Relaxed structures from a DFT study of these cases:
- an O vacancy with added F near the interface of SiO2 on the polar faces of 4H-SiC
- an O vacancy near the interface of SiO2 on the polar faces of 4H-SiC

They can include metastable forms and reference structures, such as a clean host or a free molecule. Learned potentials proposed many of the starting structures, and made any amorphous part.

A periodic cell (C91FH8O62Si120, net moment 1 μB), relaxed in r2SCAN:
282
Lattice="11.0972 0 0 -0.4268 11.089 0 -0.8096 0.6209 25.9901" pbc="T T T"
C 4.037 4.655 0.487
C 0.923 5.413 0.605
C 3.187 7.672 0.572
C 4.927 1.652 0.663
C 1.862 2.432 0.743
C 9.945 3.08 0.719
C 6.175 6.86 0.732
C 8.278 9.045 0.733
C 10.84 0.149 0.763
C 7.854 0.898 0.801
C 7.017 3.897 0.782
C 0.18 8.327 0.815
C 5.308 9.825 0.829
C 2.309 10.618 0.757
C 9.204 6.062 0.86
Si 2.711 5.896 1.094
Si 3.611 2.925 1.23
Si 0.569 3.662 1.297
Si 5.722 5.136 1.297
Si 4.884 8.086 1.344
Si 1.903 8.861 1.315
Si 1.444 0.707 1.383
Si 9.62 1.397 1.431
Si 6.582 2.193 1.373
Si 8.711 4.333 1.405
Si 7.874 7.322 1.356
Si 9.98 9.536 1.389
Si 7.021 10.242 1.421
Si 4.032 11.064 1.375
Si -0.223 6.626 1.481
C 2.74 5.87 3.086
C 3.607 2.917 3.157
C 0.597 3.651 3.201
C 5.717 5.116 3.198
C 7.879 7.322 3.246
C 4.872 8.077 3.228
C 1.906 8.829 3.215
C 1.457 0.697 3.257
C 9.572 1.405 3.287
C 6.582 2.154 3.252
C 8.72 4.357 3.275
C -0.224 6.602 3.316
C 9.996 9.544 3.267
C 7.018 10.281 3.285
C 4.026 11.051 3.252
Si 5.297 3.397 3.848
Si 2.324 4.153 3.79
Si 4.433 6.346 3.816
Si 1.5 7.095 3.847
Si 6.158 0.432 3.887
Si 3.174 1.198 3.857
Si 0.192 1.929 3.883
Si 8.284 2.643 3.896
Si 10.431 4.866 3.887
Si 7.43 5.6 3.86
Si 9.575 7.826 3.903
Si 6.583 8.551 3.88
Si 3.602 9.319 3.868
Si 0.617 10.048 3.875
Si 8.722 10.766 3.91
C 5.305 3.39 5.747
C 2.331 4.141 5.714
C 4.445 6.35 5.725
C 1.493 7.09 5.745
C 6.162 0.427 5.771
C 3.177 1.187 5.758
C 0.188 1.918 5.769
C 8.29 2.639 5.775
C 10.436 4.864 5.766
C 7.436 5.604 5.752
C 9.578 7.824 5.782
C 6.583 8.561 5.765
C 3.604 9.315 5.763
C 0.62 10.044 5.771
C 8.724 10.772 5.787
Si 1.472 0.686 6.394
Si 9.574 1.411 6.389
Si 6.579 2.149 6.386
Si 3.602 2.908 6.381
Si 0.632 3.644 6.372
Si 8.723 4.37 6.375
Si 5.722 5.121 6.364
Si 2.756 5.855 6.378
Si -0.219 6.593 6.371
Si 7.862 7.332 6.38
Si 4.875 8.071 6.381
Si 1.905 8.812 6.391
Si 10.009 9.547 6.405
Si 7.012 10.285 6.404
Si 4.028 11.038 6.396
C 5.724 5.123 8.247
C -0.214 6.593 8.249
C 1.473 0.685 8.286
C 9.577 1.405 8.261
C 6.579 2.14 8.266
C 3.609 2.899 8.282
C 0.641 3.639 8.254
C 8.73 4.369 8.253
C 2.756 5.852 8.278
C 7.863 7.34 8.251
C 4.882 8.073 8.273
C 1.904 8.809 8.281
C 10.011 9.548 8.288
C 7.014 10.29 8.293
C 4.03 11.033 8.291
Si 6.991 3.87 8.845
Si 9.163 6.123 8.836
Si 7.873 0.929 8.922
Si 4.88 1.665 8.941
Si 1.907 2.414 8.924
Si 10.038 3.118 8.855
Si 4.031 4.621 8.919
Si 1.051 5.357 8.912
Si 6.162 6.841 8.897
Si 3.185 7.577 8.921
Si 0.197 8.312 8.907
Si 8.297 9.056 8.912
Si 5.306 9.795 8.926
Si 2.327 10.536 8.917
Si -0.666 11.279 8.913
C 10.052 3.104 10.717
C 6.986 3.859 10.695
C 9.164 6.127 10.684
C 7.879 0.932 10.832
C 1.908 2.42 10.83
C 4.039 4.62 10.826
C 1.053 5.352 10.822
C 6.167 6.839 10.793
C 3.193 7.579 10.825
C 0.195 8.305 10.798
C 8.298 9.054 10.805
C 5.311 9.794 10.829
C 2.326 10.535 10.805
C -0.668 11.284 10.805
C 4.881 1.662 10.869
Si 8.734 4.363 11.115
Si 1.473 0.686 11.415
Si 5.772 5.102 11.398
Si -0.255 6.57 11.406
Si 7.884 7.307 11.399
Si 1.898 8.81 11.426
Si 10.015 9.552 11.408
Si 7.024 10.287 11.448
Si 9.588 1.434 11.463
Si 6.607 2.173 11.459
Si 3.602 2.911 11.501
Si 0.605 3.631 11.461
Si 2.766 5.855 11.458
Si 4.903 8.07 11.47
Si 4.022 11.008 11.48
C 8.742 4.344 12.839
C 1.48 0.686 13.271
C 5.819 5.087 13.278
C -0.281 6.541 13.308
C 7.905 7.277 13.295
C 1.884 8.806 13.302
C 10.021 9.565 13.278
C 7.028 10.283 13.335
C 9.587 1.458 13.445
C 6.622 2.181 13.394
C 0.569 3.634 13.413
C 2.788 5.869 13.362
C 4.924 8.063 13.411
C 4.023 10.989 13.399
C 3.587 2.929 13.461
Si 7.64 5.445 13.812
Si 8.359 2.885 13.898
Si 10.199 4.8 13.864
Si 4.559 6.308 13.929
Si 1.425 7.081 13.905
Si 9.601 7.821 13.861
Si 0.623 10.053 13.894
Si 8.733 10.78 13.949
Si 6.174 0.427 13.964
Si 3.168 1.156 13.963
Si 0.23 1.883 13.999
Si 5.351 3.42 13.971
Si 2.254 4.203 14.037
Si 6.667 8.532 13.976
Si 3.564 9.226 14.038
C 8.723 4.414 15.164
H 1.264 7.158 15.351
O 9.545 7.947 15.493
O 0.679 10.223 15.54
O 6.068 0.392 15.578
O 2.967 1.039 15.595
O 5.514 3.633 15.603
O 4.804 6.178 15.559
O 6.993 8.561 15.61
O 8.737 10.514 15.583
O 0.439 1.674 15.66
O 2.01 4.49 15.65
O 3.352 8.958 15.659
Si 1.541 0.558 16.223
Si 8.49 9.001 16.152
H 8.704 4.454 16.25
Si 5.199 4.928 16.526
Si 6.235 0.71 17.136
H 10.406 1.732 17.087
Si 2.412 5.15 17.081
O 2.455 6.765 17.086
Si 3.105 8.254 17.115
O 7.45 1.758 17.297
O 3.89 4.591 17.411
O 4.891 1.413 17.715
O 6.291 5.295 17.655
O 8.759 8.924 17.721
O 1.66 0.427 17.821
O 4.562 8.167 17.802
O 10.01 1.468 17.93
O 6.106 10.378 17.871
O 2.113 9.116 18.061
O 1.493 4.587 18.282
Si 8.607 2.095 18.375
O 8.725 3.716 18.524
O 8.949 6.428 18.694
Si 5.598 9.052 18.659
Si 1.48 10.332 18.924
Si 8.411 7.941 18.954
Si 4.564 2.197 19.096
O 6.799 8.057 19.093
O 2.999 2.575 19.184
Si 5.896 5.022 19.247
O 5.498 3.464 19.361
Si 8.711 5.023 19.485
Si 1.887 3.667 19.57
O 0.055 10.016 19.605
H 4.849 5.913 19.737
O 8.161 1.359 19.75
O 0.521 2.932 20.044
O 4.854 9.558 19.989
O 7.238 5.188 20.139
O 2.493 10.673 20.162
O 4.966 1.165 20.262
O 9.121 8.496 20.285
O 9.812 4.793 20.64
Si 4.045 10.776 20.657
O 2.465 4.597 20.798
Si -0.96 9.638 20.804
Si -0.487 3.49 21.197
Si 8.665 1.081 21.257
O 9.24 10.887 21.316
O 9.557 2.376 21.671
O 0.978 6.544 21.724
O -0.081 9.005 22.016
Si 1.658 5.116 22.115
O 7.341 0.887 22.19
O 4.464 10.71 22.216
O 0.512 3.997 22.367
Si 0.493 7.697 22.748
Si 5.621 11.482 23.062
O 2.484 5.332 23.497
O 1.765 7.959 23.687
O -0.611 7.141 23.78
O 5.274 1.511 23.925
F 7.728 3.849 24.122
O 6.162 10.5 24.202
O 9.648 2.066 24.312
O 4.293 3.74 24.273
O 10.135 4.62 24.333
O 4.966 6.125 24.265
O -0.008 11.373 24.336
O 2.631 1.714 24.377
O 6.871 8.156 24.4
O 4.226 8.527 24.368
O 2.425 10.275 24.356
O 8.746 10.389 24.359
Si 3.676 5.173 24.593
Si 2.674 8.733 24.736
Si 4.125 2.238 24.77
Si 9.089 3.489 24.844
Si 10.024 0.605 24.894
Si 5.421 7.56 24.865
Si 7.362 9.673 24.859
Si 1.492 11.446 24.909
Si -0.882 6.099 24.968
O 8.691 6.545 25.431
O 7.437 1.589 25.518
H 1.01 3.038 25.635
H 6.267 4.482 25.679
H -0.675 8.89 25.71
H 4.561 10.488 25.73

A periodic cell (C91FH8O62Si120, charge +1), relaxed in HSE06:
282
Lattice="11.0972 0 0 -0.4268 11.089 0 -0.8096 0.6209 25.9901" pbc="T T T"
C 4.068 4.628 0.511
C 3.166 7.628 0.637
C 7.953 1.039 0.746
C 4.931 1.63 0.651
C 6.152 6.858 0.701
C 8.268 9.03 0.701
C 10.845 0.115 0.765
C 1.89 2.375 0.754
C 10.004 3.056 0.767
C 7.032 3.884 0.781
C 9.196 6.053 0.791
C 0.181 8.294 0.807
C 5.3 9.817 0.78
C 2.314 10.554 0.758
C 1.063 5.332 1.093
Si 3.631 2.889 1.244
Si 2.848 5.877 1.208
Si 5.747 5.125 1.302
Si 7.85 7.322 1.344
Si 4.882 8.092 1.336
Si 7.026 10.322 1.282
Si 1.456 0.651 1.384
Si 6.589 2.17 1.365
Si 0.596 3.533 1.385
Si 8.733 4.312 1.395
Si 1.893 8.823 1.358
Si 9.97 9.507 1.382
Si 4.03 11.041 1.366
Si 9.626 1.36 1.5
Si -0.255 6.627 1.469
C 6.587 2.15 3.242
C 3.615 2.895 3.163
C 5.724 5.109 3.196
C 2.738 5.838 3.152
C 7.871 7.316 3.225
C 4.872 8.072 3.215
C 1.899 8.804 3.237
C 7.027 10.311 3.193
C 4.029 11.033 3.241
C 1.464 0.666 3.259
C 9.596 1.389 3.33
C 0.612 3.607 3.265
C 8.731 4.356 3.26
C -0.234 6.576 3.314
C 9.992 9.523 3.258
Si 2.338 4.111 3.837
Si 4.463 6.346 3.837
Si 6.587 8.572 3.839
Si 6.164 0.426 3.868
Si 3.181 1.174 3.863
Si 0.202 1.882 3.927
Si 8.291 2.631 3.896
Si 5.305 3.384 3.852
Si 10.433 4.839 3.904
Si 7.434 5.594 3.859
Si 1.489 7.082 3.871
Si 9.562 7.816 3.902
Si 3.603 9.308 3.873
Si 0.611 10.026 3.887
Si 8.717 10.751 3.903
C 5.307 3.379 5.743
C 2.338 4.122 5.734
C 7.437 5.594 5.742
C 4.448 6.342 5.728
C 6.585 8.563 5.731
C 6.164 0.414 5.753
C 3.179 1.171 5.757
C 0.196 1.896 5.792
C 8.291 2.631 5.768
C 10.438 4.847 5.771
C 1.488 7.073 5.751
C 9.577 7.808 5.773
C 3.602 9.302 5.759
C 0.616 10.028 5.773
C 8.718 10.754 5.776
Si 1.478 0.667 6.408
Si 9.572 1.394 6.389
Si 6.58 2.135 6.381
Si 3.609 2.888 6.393
Si 0.635 3.626 6.388
Si 8.721 4.359 6.378
Si 5.726 5.107 6.365
Si 2.757 5.841 6.389
Si -0.223 6.578 6.378
Si 7.856 7.326 6.368
Si 4.88 8.069 6.376
Si 1.903 8.8 6.396
Si 10.005 9.533 6.405
Si 7.01 10.276 6.399
Si 4.032 11.025 6.395
C 8.726 4.357 8.247
C 5.721 5.112 8.24
C -0.217 6.581 8.244
C 7.856 7.332 8.235
C 1.475 0.67 8.289
C 9.572 1.39 8.254
C 6.576 2.125 8.256
C 3.609 2.885 8.283
C 0.641 3.628 8.256
C 2.755 5.841 8.277
C 4.882 8.063 8.262
C 1.903 8.797 8.278
C 10.006 9.535 8.28
C 7.009 10.279 8.283
C 4.03 11.021 8.284
Si 6.987 3.856 8.837
Si 9.157 6.115 8.826
Si 7.87 0.917 8.918
Si 4.878 1.651 8.943
Si 1.906 2.401 8.928
Si 10.035 3.105 8.851
Si 4.029 4.607 8.92
Si 1.048 5.346 8.914
Si 6.159 6.831 8.891
Si 3.184 7.566 8.919
Si 0.193 8.301 8.904
Si 8.291 9.046 8.905
Si 5.304 9.784 8.924
Si 2.328 10.523 8.918
Si -0.669 11.266 8.91
C 10.049 3.092 10.705
C 6.978 3.847 10.681
C 9.158 6.12 10.669
C 7.874 0.922 10.821
C 1.903 2.409 10.826
C 4.034 4.608 10.819
C 1.048 5.341 10.816
C 6.161 6.83 10.781
C 3.189 7.567 10.817
C 0.189 8.294 10.787
C 8.291 9.044 10.793
C 5.304 9.783 10.822
C 2.323 10.524 10.8
C -0.673 11.274 10.795
C 4.875 1.65 10.864
Si 8.728 4.353 11.091
Si 1.467 0.675 11.407
Si 5.767 5.092 11.388
Si -0.262 6.56 11.397
Si 7.878 7.298 11.387
Si 1.892 8.798 11.418
Si 10.009 9.542 11.395
Si 7.015 10.279 11.439
Si 9.582 1.425 11.455
Si 6.601 2.163 11.451
Si 3.597 2.9 11.501
Si 0.599 3.621 11.458
Si 2.76 5.842 11.454
Si 4.897 8.059 11.464
Si 4.017 10.997 11.48
C 8.735 4.336 12.812
C 1.471 0.676 13.26
C 5.814 5.079 13.264
C -0.289 6.529 13.293
C 7.897 7.266 13.278
C 1.874 8.794 13.289
C 10.012 9.556 13.259
C 7.015 10.278 13.324
C 9.578 1.451 13.425
C 6.616 2.176 13.378
C 0.559 3.624 13.405
C 2.78 5.857 13.354
C 4.915 8.053 13.401
C 4.014 10.978 13.398
C 3.578 2.92 13.457
Si 10.189 4.79 13.841
Si 7.634 5.434 13.788
Si 9.592 7.812 13.842
Si 8.351 2.88 13.871
Si 4.551 6.296 13.918
Si 1.417 7.069 13.892
Si 0.613 10.044 13.88
Si 8.725 10.773 13.926
Si 6.164 0.427 13.962
Si 3.156 1.145 13.958
Si 0.22 1.871 13.989
Si 5.344 3.413 13.957
Si 2.241 4.195 14.039
Si 6.661 8.524 13.957
Si 3.551 9.213 14.03
C 8.715 4.405 15.128
H 1.257 7.14 15.339
O 4.789 6.159 15.545
O 9.536 7.942 15.471
O 0.666 10.212 15.523
O 6.052 0.439 15.577
O 2.947 1.027 15.586
O 0.422 1.655 15.648
O 5.508 3.627 15.586
O 6.99 8.559 15.586
O 3.323 8.936 15.646
O 8.732 10.511 15.554
O 1.987 4.483 15.654
Si 8.486 9.001 16.12
Si 1.524 0.542 16.211
H 8.698 4.446 16.212
Si 5.179 4.912 16.513
Si 6.211 0.746 17.139
H 10.395 1.761 17.085
Si 2.396 5.135 17.088
O 2.437 6.749 17.082
Si 3.071 8.244 17.106
O 7.442 1.772 17.311
O 3.873 4.569 17.399
O 6.262 5.275 17.649
O 4.881 1.46 17.743
O 8.749 8.945 17.688
O 4.526 8.187 17.794
O 1.216 11.493 17.812
O 10.011 1.546 17.944
O 6.059 10.406 17.86
O 2.073 9.095 18.055
O 1.505 4.593 18.326
Si 8.597 2.154 18.37
O 8.704 3.775 18.502
Si 5.571 9.069 18.635
O 8.941 6.476 18.7
Si 8.384 7.984 18.927
Si 1.473 10.319 18.924
O 6.776 8.074 19.043
Si 4.55 2.217 19.139
Si 5.867 5.037 19.242
O 2.989 2.606 19.278
O 5.476 3.485 19.415
Si 8.681 5.07 19.471
Si 1.883 3.709 19.641
H 4.817 5.934 19.717
O 0.068 10.017 19.653
O 8.162 1.456 19.767
O 4.861 9.556 19.989
O 7.211 5.23 20.126
O 2.504 10.658 20.149
O 0.529 3.003 20.178
O 4.955 1.164 20.287
O 9.053 8.579 20.26
O 9.771 4.844 20.639
Si 4.05 10.764 20.657
Si 10.086 9.688 20.802
O 2.423 4.653 20.88
Si 8.665 1.156 21.261
Si -0.525 3.586 21.267
O 9.236 10.968 21.303
O 9.537 2.449 21.724
O 1.037 6.689 21.778
O -0.241 9.023 22.075
O 7.347 0.93 22.201
Si 1.637 5.232 22.172
O 4.501 10.679 22.216
O 0.387 4.212 22.48
Si 0.163 7.633 22.749
Si 5.615 11.525 23.044
O 9.893 6.806 23.148
O 2.5 5.481 23.528
O 5.23 1.572 23.832
O 8.663 4.427 24.066
O 1.075 7.861 24.089
O 4.105 3.693 24.241
O 9.725 2.038 24.325
Si 9.426 5.838 24.325
O 5.07 5.987 24.313
O 3.896 8.154 24.281
O 6.665 8.239 24.302
O 2.323 10.075 24.326
O 6.15 10.646 24.284
O -0.014 11.271 24.341
O 2.638 1.557 24.374
O 8.701 10.377 24.352
Si 3.674 5.169 24.601
Si 4.084 2.193 24.751
Si 5.297 7.512 24.822
Si 2.397 8.53 24.766
Si 7.299 9.678 24.834
Si 1.487 11.309 24.903
Si 9.616 11.635 24.89
Si 8.736 3.101 25.042
F -0.26 5.448 25.038
O 7.41 2.127 25.357
O 8.588 6.747 25.354
H 1.004 2.989 25.65
H 6.243 4.491 25.677
H -0.655 8.866 25.704
H 4.464 10.448 25.677

A periodic cell (C91FH8O62Si120, net moment 1 μB), relaxed in HSE06:
282
Lattice="11.0972 0 0 -0.4268 11.089 0 -0.8096 0.6209 25.9901" pbc="T T T"
C 4.066 4.653 0.53
C 4.937 1.644 0.654
C 1.893 2.396 0.747
C 6.15 6.881 0.719
C 3.173 7.65 0.66
C 8.267 9.056 0.724
C 10.849 0.137 0.775
C 7.954 1.053 0.765
C 10.002 3.074 0.759
C 7.027 3.901 0.793
C 9.157 6.066 0.764
C 0.179 8.319 0.793
C 5.303 9.833 0.801
C 2.315 10.579 0.766
C 1.045 5.356 0.893
Si 3.631 2.913 1.241
Si 2.785 5.883 1.216
Si 0.608 3.612 1.318
Si 5.74 5.145 1.312
Si 7.027 10.344 1.303
Si 1.458 0.682 1.386
Si 6.591 2.188 1.373
Si 8.735 4.331 1.392
Si -0.23 6.599 1.371
Si 7.849 7.339 1.357
Si 4.877 8.107 1.357
Si 1.89 8.84 1.356
Si 9.979 9.524 1.385
Si 4.03 11.059 1.372
Si 9.633 1.388 1.501
C 3.621 2.913 3.165
C 0.619 3.632 3.229
C 5.731 5.128 3.209
C 2.774 5.868 3.16
C 7.874 7.337 3.238
C 4.88 8.091 3.235
C 1.901 8.824 3.238
C 7.031 10.33 3.211
C 4.032 11.051 3.249
C 1.468 0.688 3.262
C 9.602 1.41 3.334
C 6.59 2.167 3.252
C 8.735 4.371 3.261
C -0.238 6.594 3.256
C 9.998 9.542 3.263
Si 2.34 4.144 3.815
Si 4.46 6.361 3.847
Si 1.488 7.086 3.842
Si 6.593 8.589 3.847
Si 6.167 0.444 3.873
Si 3.184 1.195 3.861
Si 0.212 1.92 3.911
Si 8.297 2.65 3.893
Si 5.308 3.404 3.852
Si 10.447 4.864 3.872
Si 7.441 5.609 3.857
Si 9.58 7.822 3.883
Si 3.604 9.322 3.873
Si 0.616 10.045 3.883
Si 8.727 10.771 3.903
C 5.311 3.394 5.749
C 2.342 4.137 5.728
C 7.444 5.608 5.747
C 4.459 6.358 5.742
C 1.489 7.086 5.739
C 6.591 8.579 5.742
C 6.168 0.429 5.761
C 3.184 1.186 5.761
C 0.202 1.915 5.787
C 8.296 2.645 5.771
C 10.445 4.863 5.756
C 9.585 7.821 5.766
C 3.606 9.316 5.764
C 0.621 10.045 5.775
C 8.725 10.77 5.78
Si 1.481 0.684 6.401
Si 9.58 1.41 6.383
Si 6.585 2.15 6.379
Si 3.611 2.906 6.387
Si 0.64 3.644 6.375
Si 8.731 4.374 6.368
Si 5.732 5.124 6.365
Si 2.761 5.857 6.377
Si -0.217 6.59 6.365
Si 7.866 7.34 6.362
Si 4.886 8.081 6.377
Si 1.905 8.81 6.387
Si 10.01 9.545 6.397
Si 7.016 10.291 6.399
Si 4.035 11.039 6.394
C 8.733 4.367 8.246
C 5.728 5.122 8.245
C -0.212 6.591 8.241
C 7.863 7.343 8.236
C 1.479 0.681 8.29
C 9.578 1.402 8.254
C 6.581 2.136 8.26
C 3.613 2.896 8.284
C 0.645 3.639 8.253
C 2.759 5.852 8.276
C 4.887 8.076 8.269
C 1.907 8.807 8.277
C 10.011 9.545 8.28
C 7.015 10.291 8.288
C 4.034 11.032 8.288
Si 10.042 3.115 8.846
Si 6.994 3.867 8.834
Si 9.164 6.124 8.821
Si 7.876 0.928 8.915
Si 4.882 1.662 8.94
Si 1.91 2.411 8.923
Si 4.034 4.618 8.916
Si 1.053 5.356 8.907
Si 6.165 6.842 8.888
Si 3.189 7.575 8.915
Si 0.198 8.31 8.898
Si 8.297 9.056 8.902
Si 5.309 9.795 8.924
Si 2.331 10.533 8.914
Si -0.664 11.276 8.906
C 10.054 3.098 10.706
C 6.984 3.853 10.682
C 9.163 6.126 10.668
C 7.879 0.929 10.824
C 1.908 2.415 10.828
C 4.038 4.614 10.821
C 1.052 5.347 10.815
C 6.166 6.836 10.783
C 3.193 7.573 10.819
C 0.194 8.3 10.787
C 8.295 9.051 10.794
C 5.309 9.791 10.826
C 2.327 10.53 10.802
C -0.668 11.28 10.796
C 4.88 1.656 10.867
Si 8.733 4.359 11.089
Si 1.472 0.68 11.408
Si 6.606 2.169 11.448
Si 5.772 5.098 11.385
Si -0.257 6.565 11.392
Si 7.883 7.304 11.383
Si 1.897 8.804 11.416
Si 10.013 9.547 11.392
Si 7.021 10.285 11.439
Si 9.588 1.431 11.453
Si 3.6 2.905 11.5
Si 0.604 3.626 11.456
Si 2.764 5.848 11.451
Si 4.901 8.066 11.463
Si 4.021 11.004 11.481
C 8.74 4.338 12.811
C 1.475 0.678 13.265
C 5.818 5.081 13.263
C -0.284 6.531 13.29
C 7.901 7.269 13.276
C 1.878 8.796 13.29
C 10.016 9.558 13.259
C 7.02 10.28 13.326
C 9.583 1.452 13.431
C 6.621 2.178 13.378
C 0.563 3.625 13.409
C 2.784 5.859 13.355
C 4.919 8.056 13.404
C 4.018 10.981 13.404
C 3.581 2.921 13.462
Si 10.193 4.793 13.84
Si 7.638 5.436 13.786
Si 9.597 7.813 13.837
Si 8.356 2.882 13.87
Si 4.556 6.297 13.917
Si 1.42 7.071 13.89
Si 0.617 10.044 13.88
Si 8.729 10.772 13.929
Si 6.169 0.429 13.963
Si 3.158 1.145 13.968
Si 0.225 1.871 13.995
Si 5.349 3.414 13.955
Si 2.246 4.196 14.039
Si 6.666 8.525 13.957
Si 3.555 9.214 14.034
C 8.719 4.408 15.128
H 1.258 7.142 15.337
O 4.796 6.157 15.545
O 9.544 7.936 15.466
O 0.665 10.203 15.525
O 6.064 0.438 15.579
O 2.943 1.016 15.599
O 5.514 3.624 15.584
O 6.996 8.553 15.586
O 8.737 10.502 15.559
O 0.426 1.647 15.656
O 1.99 4.479 15.656
O 3.324 8.936 15.652
Si 8.492 8.99 16.122
Si 1.52 0.526 16.227
H 8.702 4.447 16.213
Si 5.187 4.908 16.51
Si 6.218 0.731 17.145
H 10.393 1.74 17.071
Si 2.402 5.129 17.09
O 2.443 6.742 17.077
Si 3.073 8.237 17.11
O 7.441 1.762 17.331
O 3.881 4.564 17.395
O 6.274 5.264 17.643
O 4.88 1.429 17.747
O 8.762 8.912 17.688
O 4.527 8.18 17.797
O 1.196 11.454 17.831
O 10.013 1.504 17.926
O 6.074 10.385 17.853
O 2.071 9.073 18.067
O 1.517 4.589 18.33
Si 8.612 2.118 18.384
O 8.735 3.737 18.527
Si 5.583 9.052 18.635
O 8.954 6.439 18.708
Si 8.392 7.947 18.926
O 6.782 8.044 19.026
Si 1.473 10.287 18.954
Si 4.55 2.196 19.139
Si 5.876 5.016 19.236
O 2.992 2.595 19.272
O 5.482 3.463 19.395
Si 8.697 5.036 19.493
Si 1.89 3.702 19.648
H 4.827 5.913 19.712
O 0.097 9.957 19.731
O 8.191 1.397 19.77
O 4.885 9.547 19.99
O 7.217 5.195 20.119
O 0.529 2.994 20.16
O 2.527 10.639 20.154
O 4.961 1.153 20.292
O 9.051 8.54 20.26
O 9.77 4.814 20.678
Si 4.071 10.749 20.67
O 2.431 4.637 20.888
Si 10.087 9.614 20.859
Si 8.684 1.108 21.273
Si -0.507 3.549 21.285
O 9.241 10.909 21.332
O 9.566 2.396 21.717
O 1.02 6.642 21.81
O -0.323 8.904 22.15
O 7.353 0.912 22.194
Si 1.642 5.193 22.198
O 4.527 10.664 22.224
O 0.425 4.136 22.49
F 7.619 6.361 22.841
Si 0.175 7.544 22.851
Si 5.617 11.545 23.055
O 10.074 6.622 23.428
O 2.497 5.452 23.55
O 5.206 1.609 23.78
Si 8.687 5.989 23.924
O 8.586 4.371 24.037
O 1.144 7.859 24.113
O 9.714 2.055 24.333
O 4.144 3.724 24.27
O 5.051 6.033 24.332
O 3.911 8.216 24.295
O 6.62 8.336 24.315
O 2.319 10.108 24.336
O 6.149 10.733 24.335
O -0.014 11.302 24.344
O 2.64 1.589 24.377
O 8.694 10.408 24.366
Si 3.674 5.19 24.637
Si 4.091 2.217 24.754
Si 5.292 7.554 24.846
Si 2.419 8.569 24.802
Si 7.285 9.739 24.869
Si 1.486 11.342 24.914
Si 9.618 11.662 24.905
Si 8.721 3.119 25.051
O 8.335 6.681 25.325
O 7.398 2.131 25.375
H 1.03 2.996 25.641
H 6.23 4.5 25.689
H -0.643 8.924 25.688
H 4.468 10.46 25.699
